Calculated properties

formula  space group  system  theory  remark  result
wurtzite ZnO  P63mc  N on O's site next to N on O's site, charge +1, spin 1/2, about C1 symmetry, nucleus: N with 1 N at 1.18 Å and 2 Zn at 2.10 to 2.11 Å, part of the defect, 1.18 Å from the atom with the most spin  r²SCAN on HSE06 geometries  this charge is never the stable one; in a test radical the isotropic part was over 25% off the all-electron value  ¹⁴N isotropic hyperfine coupling constant 13.1 MHz; dipolar hyperfine coupling T of ¹⁴N (A∥ = A_iso + 2T) 19.9 MHz
amorphous oxide with a metal composition of In:Ga:Zn = 2:1:2  -  O atom (bonded to 1 In and 2 Zn; 3.01 Å from the defect) at an O vacancy holding one H (charge +1; as H on metal; the missing O was bonded to 2 In and 2 Zn; nearest metals In at 2.1 Å, In at 2.3 Å, Zn at 2.5 Å, Zn at 3.1 Å and In at 3.7 Å)  DFT (r2SCAN)  not checked against measurements; a learned potential made the glass; without the cell's charged background, about 0.2 eV higher per unit of positive charge; with the core hole its sign may differ  O 1s XPS binding energy shift (initial-state approximation) referenced to the mean of all O sites in the defect-free film -0.10 eV; initial-state O 1s core-level binding energy shift relative to the same atom in the defect-free structure 0.00 eV
Ru(0001) bearing 4.0 terrace F per nm²  -  etch step *RuF4 + *F → RuF5(g) (the Ru is an adatom, and takes F from the terrace), lateral cell area of 1.01 nm²  r²SCAN+rVV10  not checked against measurements; the initial surface has a lower form; the open-shell product is less sure  ΔE_rxn (to separated products) 5.06 eV
amorphous HfF4  -  reaction Hf(NMe2)* + 3 F* → Hf vacancy + HfF3(NMe2)(g) at a top Hf atom (originally bonded to 6 F), 1.39 nm² cell  rev-vdW-DF2//r²SCAN+rVV10  not checked against measurements; one site of one small amorphous model  ΔE_des of the etch product 2.51 eV
hydroxylated monoclinic HfO₂(001) surface (7.6 bridging OH/nm²)  -  surface O atom (bonded to H and 2 Hf, and to Hf of the adsorbate; 0.1 Å above the adsorbate-free surface's top heavy atom) beside the adsorbed product of the step O-H* + Hf(NMe2)4 → O-Hf(NMe2)3* + HNMe2, 0.95 nm⁻² coverage  r²SCAN+rVV10  the product may have lower forms  length of the O–H bond 0.96 Å; shortest O-Hf bond distance 2.15 Å; longest O-Hf bond distance 2.39 Å; substrate–adsorbate bond distance d(O–Hf) 2.20 Å
substitutional fluorine impurity (F_O) in an amorphous oxide of In and Ga in the atomic ratio 1:5  -  O site, originally CN = 3 with r(O–Ga) = 1.83, 1.95, 1.95 Å, EC − EF = 0, w.r.t. ½F₂ and ½O₂  hybrid DFT (HSE06)  a learned potential made the glass; not checked against measurements; one site in one model  energy required to form the defect in charge state +1 -0.53 eV; energy required to form the defect in charge state -1 0.68 eV
polar orthorhombic O₂Zr  -  argon interstitial (Arᵢ)  DFT (r2SCAN)  the guest may have taken a host atom's site  net atomic charge of Ar from Bader analysis, defect charge state +3 -0.03 e; net atomic charge of Ar from Bader analysis, defect charge state +2 -0.03 e
As in place of one Mo atom 2.5 Å below the Mo(111) surface  -  -  rev-vdW-DF2  this method missed its lab check on pure metals  ΔE for host + AsH₃(g) → host with As in place of one Mo + 3/2 H₂(g) + Mo(s) 0.04 eV; E_seg (vs. equivalent site 5.2 Å deep, negative when this site is preferred) 0.20 eV
a-In-Ga-O (cation ratio In:Ga = 3:1)  -  O atom (bonded to 3 In; to 4 In without the defect; 1.80 Å from the defect) at interstitial H (charge +1; as a hydroxyl; nearest metals In at 2.7 Å, In at 2.8 Å, In at 2.8 Å, In at 3.0 Å and In at 3.0 Å)  LAK on r²SCAN geometries  such values missed their lab check; a learned potential made the glass; includes a lasting rearrangement of the glass  NQCC C_Q for ¹⁷O 4.41 MHz
wz-Al₀.₇₅Sc₀.₂₅N with Zr and compensating vacancies on 6.25% and 2.08% of the cation lattice sites, respectively  -  (0001) film, +3% epitaxial strain, one Al₃₂Sc₁₂Zr₃N₄₈ SQS supercell  r²SCAN+rVV10  not checked against measurements  lattice parameter a 3.374 Å; c-axis lattice parameter 4.732 Å
gaseous NHMe  -  name: methylaminyl radical  CCSD(T)//ωB97X-D3(BJ)  not checked against measurements  ionization energy without geometry relaxation 10.58 eV; adiabatic IP (cation undergoes rearrangement) 5.96 eV; EA_v 0.31 eV; vertical electron detachment energy of the anion 0.48 eV
a-Al₂O₃ with an OH site density of 7.2 sites/nm²  -  reaction O-H* + AlMe3 → O-AlMe2* + CH4 (AlMe3 = trimethylaluminium) at a full inhibitor layer of bis(dimethylamino)dimethylsilane (bound by SiMe2(NMe2)2 + H* → SiC4H12N* + C2H7N; 1.8 per nm²), 10 Pa gas pressure, 1.11 nm² cell  transition-state theory on r²SCAN+rVV10  not checked against measurements; one patch of a glass that a learned potential made; the slab has a lower form; with estimated vibrations  log10 k in s⁻¹ for the product desorption step at 250 °C 12.0; lg of the reactive collision probability at the surface at 250 °C -1.2
bare non-crystalline InGaZnO₄  -  surface In atom (bonded to 4 O, and to N of the adsorbate; 1.1 Å below the adsorbate-free surface's top heavy atom) beside intact adsorbed Hf(NMe2)4, 0.86 nm⁻² coverage  PBEsol ΔSCF on r²SCAN+rVV10 geometries  its lab check passed, but had no case like this; one small patch, and a learned potential made the glass; partly dissociated, with a bond stretched by over 18%  In 3d5/2 BE shift from the substrate signal -0.17 eV
3-layer stack of MoSi2N4 in AbBcBbA CaAbAaC AbBcBbA stacking  -  stacking order: bottom → top, anions: uppercase  r²SCAN+rVV10  -  interlayer spacing between layers 1 and 2 from the bottom (nearest atomic planes) 2.993 Å; interlayer spacing between layers 2 and 3 from the bottom (nearest atomic planes) 2.993 Å
one Cu atom on free-standing monolayer graphene with a single-hexagon pore of six missing atoms  -  -  rev-vdW-DF2 on r²SCAN+rVV10 geometries  the same calculation in r2SCAN+rVV10 missed its lab check  Eb at the lowest-energy site, relative to the free atom (positive = bound) 5.42 eV; energy relative to an adatom on the pristine sheet at its deepest site -5.04 eV
the gas-phase dissociative ionization e⁻ + SbCl4 → SbCl3 + Cl⁺ + 2 e⁻  -  -  PBE0-D3(BJ)//ωB97X-D3(BJ)  not checked against measurements  thermodynamic threshold (T = 0 K) 13.99 eV
bare (110) face of tungsten  -  HfCl4 adsorbed on a full inhibitor layer of butanoic acid (bound by nPrCOOH → C4H7O* + O* + ½ H2; 4.0 per nm²), less one molecule per cell,, lateral cell area: 1.48 nm²  optB88-vdW//r²SCAN+rVV10  not checked against measurements  non-dissociative adsorption energy (negative if bound) -1.97 eV
solid-phase GeF₄  -  crystalline molecular solid, I4̄3m symmetry, primitive-cell Z = 1  rev-vdW-DF2  -  mean Ge-F bond length 1.715 Å; smallest intermolecular Ge–F separation 3.03 Å; min. intermol. F-F dist. 2.95 Å
gas-phase reaction MoO₂Br₂ + HCOOH → MoO₂(HCOO)Br + HBr  -  -  CCSD(T)//ωB97X-D3(BJ)  the same calculation in ωB97M-V missed its lab check on transition metals' reaction enthalpies  enthalpy change of the reaction at 298 K 23.6 kJ mol⁻¹
carbon dangling bond (C on a top-layer Si site, with three C neighbors) near the interface between SiO₂ and the polar faces of 4H-SiC (model 4)  -  d = 1.1 Å into 4H-SiC, interface 1: SiO₂/Si-face 4H-SiC(0001)  HISS  one site in one model; the same calculation in HSE06 failed its lab check  (+1/0) charge transition level above the VBM of 4H-SiC 1.66 eV
Al(CH₃)BrCl(a) → Al(CH₃)Br(a) + Cl(a) on Al₃Sc(111)-Al/Sc  -  -  RPBE//rev-vdW-DF2  -  ETS − EIS, with the adsorbed reactant as initial state 0.18 eV; Ea,app (from the gas-phase reactant) -0.73 eV
substitutional nitrogen impurity (N_O) in an amorphous oxide of Ga and Zn in the atomic ratio 5:1  -  on a threefold-coordinated O site with Ga neighbors at 1.81, 1.87 and 1.96 Å in the pristine host  HISS  a learned potential made the glass; not checked against measurements, and a related check on crystals missed; a single hole may be bound too weakly; one site in one model  (+1/0) level's depth below the conduction band minimum 2.33 eV; (0/-1) level's depth below the conduction band minimum 1.92 eV; (+1/0) level relative to the valence band maximum 2.06 eV; (0/-1) level relative to the valence band maximum 2.46 eV
wurtzite GaN  P6₃mc  nitrogen vacancy (VN), charge 0, spin 1/2, about Cs symmetry, nucleus: N with 4 Ga at 1.94 to 1.95 Å, 1.95 Å from the atom with the most spin  hybrid DFT (HSE06)  -  PAW-sphere p spin population of the atom 0.040 electrons
wurtzite CdSe  P6₃mc  arsenic replacing cadmium (AsCd), each chemical potential set to the energy per atom of the pure element  hybrid DFT (HSE06)  not checked against measurements  formation energy for EF in the middle of the band gap 2.25 eV; q minimizing the formation energy E_f(q) at EF = Eg/2 above the VBM 1 e; charge-state +2 formation energy (EF at the VB maximum) 1.36 eV; charge-state +1 formation energy (EF at the VB maximum) 1.46 eV
hexagonal PbTiO₃ with 4H stacking  -  fully relaxed  HSE06 on r²SCAN+rVV10 geometries  not checked against measurements; functionals give different forms of the perovskite cell; functionals give different forms of the 4H hexagonal cell; the 4H hexagonal cell's phonons weren't tested  excess energy over the perovskite form 234.1 meV per formula unit
MnP-type NiSi  Pnma  Mg on Ni's site  RPBE  not checked against measurements  lowest principal value of the force dipole tensor (positive when it dilates the crystal) 9.3 eV; second-largest principal component of the elastic dipole tensor (positive if the defect expands the lattice) 11.1 eV; largest principal value of the elastic dipole tensor (positive for lattice expansion) 11.3 eV
α-cristobalite SiO2(101) with 4.9 single silanols per nm²  -  band of the antisymmetric N-C stretch of CH3 bonded to N (mixed with the rock of CH3 bonded to N; the higher in wavenumber of 2 such; one mode per cell) at the reacting site before the step O-Hf(C5H5)(NMe2)2* → O-HfH(C5H5)(NMe2)* + MeN=CH2 (earlier: HfCp(NMe2)3 binds at O-H and loses NMe2 as HNMe2), 1.6 nm² cell  DFT (PBEsol)  not checked against measurements  integrated IR absorption intensity per cell, polarised along the surface normal 10 km/mol
CH on S's site in free-standing monolayer 2H-MoS2  -  -  rev-vdW-DF2  a carrier spreads over the cell; such values missed their lab check  (0/-1) level relative to the valence band maximum 0.47 eV; (0/-1) level's depth below the conduction band minimum 1.26 eV; ε(0/-1) − E_vac -5.69 eV
interstitial O near the interface of orthorhombic HfO2(100) on amorphous SiO2  -  1.3 Å into the amorphous SiO2 from interface 1, bonded to 1 O + 1 Si at charge 0, bonded to 1 Hf + 1 Si at charge -2  hybrid DFT (HSE06)  one site in one model; a metastable level; this method missed its lab check  defect charge transition energy (0/-1) above the valence band edge of orthorhombic HfO₂ 2.81 eV; transition level below conduction band of orthorhombic HfO2 (0/-1) 3.22 eV; (0/-1) charge transition level above the a-SiO₂ VBM 3.35 eV; Ec − E(0/-1), amorphous SiO₂ 4.12 eV; defect charge transition energy (-1/-2) above the valence band edge of orthorhombic HfO₂ 1.54 eV; transition level below conduction band of orthorhombic HfO2 (-1/-2) 4.50 eV
pair of neutral H and He atoms in vacuum  -  energies in the center-of-mass system, classical scattering by the repulsive branch of the lowest state identified  scalar-relativistic Hartree-Fock  not checked against measurements  elastic momentum-transfer cross section Qm at 100 eV 0.120 Å²; elastic momentum-transfer cross section Qm at 300 eV 0.0329 Å²
near-interfacial H_i defect in the SiO₂-on-Si(001) structure (model #2)  -  interface 1, 7.3 Å deep in Si, 2 bonded Si neighbours when charged +1, 1 when charged -1  hybrid DFT (HSE06)  one site in one model; a metastable level; this method missed its lab check  defect level (+1/0) above EV of silicon 0.95 eV; EC − Et (+1/0, Si) 0.17 eV; (+1/0) charge transition level above the a-SiO₂ VBM 4.70 eV; Ec − E(+1/0), amorphous SiO₂ 2.77 eV
Si adatom on the mixed Rh/Si-terminated RhSi(101) surface (MnP structure)  -  as-cleaved surface cell kept, top atoms shifted to the lowest minimum found  RPBE  the same calculation in r2SCAN missed its lab check on pure metals' adatoms  migration barrier parallel to [010] 0.34 eV; E_f + Em, diffusion ∥ [010], stoichiometric, 300 °C 1.25 eV; transition-state energy above the lowest-lying metastable state on the migration path along [010] 0.06 eV